With HSE06 hybrid DFT, we obtain for CsRbCoCl4 (P21/m) a largest sphere-integrated Co moment magnitude of 2.58 μB.
Calculations on K3Cu2O4 (Cmcm, orthorhombic) with HSE06 hybrid DFT yield a largest sphere-integrated Cu moment magnitude of 0.68 μB.
With HSE06 hybrid DFT, we obtain for BiCuF5 (C2/c) a largest sphere-integrated Cu moment magnitude of 0.82 μB.
Calculations on rhombohedral LaCuO3 with HSE06 hybrid DFT yield a largest sphere-integrated Cu moment magnitude of 0.98 μB.
With HSE06 hybrid DFT, we obtain for Ba2GaUO6 (Fm-3m, cubic) a largest sphere-integrated U moment magnitude of 0.87 μB.
Calculations on Th3PN6 (Cmc21) with HSE06 hybrid DFT yield a largest sphere-integrated N moment magnitude of 0.21 μB.
With HSE06 hybrid DFT, we obtain for K2UCl4F2 (P-1, triclinic) a largest sphere-integrated U moment magnitude of 1.60 μB.
Calculations on Ni4AmO8 (C2/m) with HSE06 hybrid DFT yield a largest sphere-integrated Am moment magnitude of 4.80 μB and a largest sphere-integrated Ni moment magnitude of 1.65 μB.
Calculations on Ba3FeNb2O9 (C2/m, monoclinic) with HSE06 hybrid DFT yield a largest sphere-integrated Fe moment magnitude of 3.51 μB.
Calculations on NaNiAsO4 (R-3, rhombohedral) with HSE06 hybrid DFT yield a largest sphere-integrated Ni moment magnitude of 1.72 μB.
Calculations on La2NiRhO6 (C2/m, monoclinic) with HSE06 hybrid DFT yield a largest sphere-integrated Ni moment magnitude of 1.69 μB, a largest sphere-integrated Rh moment magnitude of 0.64 μB and a largest sphere-integrated O moment magnitude of 0.10 μB.
With HSE06 hybrid DFT, we obtain for K3Ag2MnBr9 (P-3m1, trigonal) a largest sphere-integrated Mn moment magnitude of 4.34 μB.
With HSE06 hybrid DFT, we obtain for KBaUO4 (I4mm, tetragonal) a largest sphere-integrated U moment magnitude of 0.84 μB.
With HSE06 hybrid DFT, we obtain for YMnW2O8 (P-1, triclinic) a largest sphere-integrated Mn moment magnitude of 4.15 μB and a largest sphere-integrated W moment magnitude of 0.36 μB.
Calculations on Ra3MnO5 (I4/mcm) with HSE06 hybrid DFT yield a largest sphere-integrated Mn moment magnitude of 2.37 μB.
With HSE06 hybrid DFT, we obtain for Ba3BiZr2O9 (P-3m1) a largest sphere-integrated Bi moment magnitude of 0.15 μB and a largest sphere-integrated O moment magnitude of 0.12 μB.
With HSE06 hybrid DFT, we obtain for Cs2Cr(NO3)5 (P3221, trigonal) a largest sphere-integrated Cr moment magnitude of 2.47 μB.
Calculations on Cs2Rb2PtO4 (C2/m, monoclinic) with HSE06 hybrid DFT yield a largest sphere-integrated Pt moment magnitude of 0.71 μB and a largest sphere-integrated O moment magnitude of 0.36 μB.
Calculations on SnIrS4 (C2/m, monoclinic) with HSE06 hybrid DFT yield a largest sphere-integrated Ir moment magnitude of 0.23 μB and a largest sphere-integrated S moment magnitude of 0.11 μB.
With HSE06 hybrid DFT, we obtain for Cu2TiF8 (C2/m, monoclinic) a largest sphere-integrated Cu moment magnitude of 0.82 μB.
Calculations on Ba3MgRhO6 (R-3c, rhombohedral) with HSE06 hybrid DFT yield a largest sphere-integrated Rh moment magnitude of 0.59 μB.
Calculations on ZnScMo3O8 (Cc) with HSE06 hybrid DFT yield a largest sphere-integrated Mo moment magnitude of 1.56 μB.
With HSE06 hybrid DFT, we obtain for HgInVI6 (P312) a largest sphere-integrated V moment magnitude of 2.66 μB and a largest sphere-integrated Hg moment magnitude of 0.33 μB.
With HSE06 hybrid DFT, we obtain for double perovskite Pr2CoTiO6 (remark: 4f moments left out) a largest sphere-integrated Co moment magnitude of 2.62 μB.